Simulation summary

[HSE06-D3(BJ) on r²SCAN+rVV10 geometries] single S atom on a pristine freestanding h-BN monolayer (remark: r2SCAN+rVV10 missed the one such barrier measured; bonds of the sheet break open; partly strain, at r2SCAN+rVV10's lattice constant): energy of the penetration transition state with respect to the isolated atom = 6.11 eV